Computed values

| Formula | System | Functional | Remark | Vacuum level at the polarization's positive face minus that at its negative face [eV] |
|---|---|---|---|---|
| free-standing (001) slab of polar orthorhombic (Pca21) HfO2 with 12 cation layers | polar axis along c, 2 H2O adsorbed on each surface and 1 H⁺ transferred from the positive to the negative surface per 26 Å² cell | LDA on r2SCAN+rVV10 geometries | not checked against measurements; sensitive to the arrangement of H | 1.11 |